Calculated properties

## TaIr₄Ge in No. 11
r2SCAN meta-GGA results
bulk modulus B0: 299 GPa